PrOI(001) on top of hexagonal Si3N4(10-10) by r²SCAN+rVV10 with HSE06 band edges (remark: 4f levels left out) => Ev(film) - Ev(substrate) -0.629 eV, Ec(film) - Ec(substrate) -2.10 eV